formula, symmetry, theory, remark, reaction energy for hydrolysis to H2S [eV per H₂O]
LiRhS2, P3m1, r2SCANh, the crystal is unstable, -0.18
Li2HgS2, I4/mmm, r2SCANh, the crystal is unstable, -0.08